Within DFT (PBEsol), MnTi2ZrO6 [R3] (remark: doubtful) is found to have a density of 5.104 g/cm³, a mean distance to the nearest neighbour of 2.005 Å, a lattice constant a of 5.207 Å, a lattice constant c of 14.05 Å and a mean distance from the Zr site to its 6 nearest neighbours of 2.115 Å.